1. amorphous InGaZnO4 (cooled at 3 K/ps), Zn atom (bonded to 4 O at 1.93 to 2.13 Å) (the higher in coupling of 2 such), defect-free, quenched sample 2: HSE06 on r2SCAN geometries (remark: such values missed their lab check; a learned potential made the glass) QCC C_Q for Zn-67 24.7 MHz